Simulation summary

r2SCAN+rVV10 predicts that AuAlSe2 [Ibam] has a bulk modulus of 28 GPa.
r2SCAN meta-GGA predicts that Co2Ni4Pd3 [C2/m] has a bulk modulus of 199 GPa.
r2SCAN meta-GGA gives SnTa2O6 [C2/m, no. 12] a bulk modulus of 101 GPa.
r2SCAN meta-GGA predicts that Zn4OS3 [P-43m, no. 215] has a bulk modulus of 91 GPa.
r2SCAN+U predicts that Mg2VO3 [Immm] has a bulk modulus of 173 GPa.
r2SCAN meta-GGA gives YIrPdIn [F-43m] a bulk modulus of 137 GPa.
r2SCAN+rVV10 predicts that Ba2ScInTe5 [Cmc2_1, no. 36] has a bulk modulus of 34 GPa.
r2SCAN meta-GGA predicts that Hf2AlGe4 [P-4m2] has a bulk modulus of 109 GPa.